Calculated properties

Within transition-state theory on ωB97M-V//r2SCAN+rVV10, the reaction [C6H6N]* + HfCp(OMe)3 → OMe* + [C6H6N]Hf(C5H5)(OMe)2 (HfCp(OMe)3 = (cyclopentadienyl)trimethoxohafnium) at a full inhibitor layer of aniline (bound by aniline + OH* → C6H6N* + H2O; 4.2 per nm²), less one molecule per cell, on amorphous HfO2 surface with an OH density of 6.7 nm⁻² (A = 1.19 nm², P = 10 Pa) (remark: not checked against measurements; from a constrained structure, not a true saddle; one patch of a glass that a learned potential made; the products lie above the transition state; with estimated vibrations) is found to have a common logarithm of the forward reaction rate coefficient (per second, from the adsorbed state) at 250 °C of -2.7.